Calculated properties

4H-SiC, oxygen–vacancy defect pair (OC–VC), h and k C sites, moment 0 μB for q = 0 and 1 μB for q = -1, metastable structure for q = 0 | DFT (r2SCAN) (remark: such values missed their lab check) | ΔE$_{rel}$ at q = 0, initial geometry q = -1 0.36 eV | dimensionless Huang–Rhys coupling constant S for the defect relaxing in charge state 0 from its charge -1 geometry 6.4 | effective harmonic phonon energy of the q = 0 potential energy curve in the 0/-1 configuration coordinate diagram 48 meV | ΔE$_{rel}$ at q = -1, initial geometry q = 0 0.30 eV | dimensionless Huang–Rhys coupling constant S for the defect relaxing in charge state -1 from its charge 0 geometry 5.6 | effective harmonic phonon energy of the q = -1 potential energy curve in the 0/-1 configuration coordinate diagram 44 meV
low-cristobalite SiO$_{2}$ (101) facet terminated by single silanols at 4.9/nm², C atom (in a molecule with no bond to the surface; bonded to 2 H, N and C; one of 2 alike) of intact adsorbed tetramethylethylenediamine, θ = 0.61 nm⁻² | HSE06 ΔSCF on r2SCAN+rVV10 geometries (remark: its lab check passed, but had no case like this) | C 1s core-level binding energy (CLBE, from the surface's pre-adsorption vacuum level, aligned to one measured peak) 292.04 eV
sapphire (Al$_{2}$O$_{3}$), fluorine–germanium defect pair (FO–GeAl), charge state +1, total spin 1/2, approximate point group C1 | r2SCAN on HSE06 geometries (remark: this charge is never the stable one) | spin population summed over all Al atoms 0.01 electrons | spin population summed over all F atoms 0.09 electrons | spin population summed over all Ge atoms 0.44 electrons | spin population summed over all O atoms 0.45 electrons
wurtzite AlN, silver substituting for aluminum (AgAl), charge -1, spin 1/2, about C3v symmetry, nucleus: Al with 4 N at 1.86 to 1.91 Å, 1.86 Å from the atom with the most spin, mean of 3 alike | DD-PBE0 on HSE06 geometries | ²⁷Al C$_{Q}$ 4.00 MHz | Voronoi atomic spin population ρ 0.000 electrons